DFT results

cubic BN (boron nitride) in F-43m, Ni at the B position (NiB), charge -1, spin 1, about Cs symmetry, nucleus: Ni with 4 N at 1.81 to 1.82 Å, part of the defect and with the most spin
functional: PBEsol on HSE06 geometries
remark: transition-metal guests' couplings missed their lab check; the orbital term is left out, and may be large
dipolar hyperfine parameter T for ⁶¹Ni (A∥ = A_iso + 2T): 20.8 MHz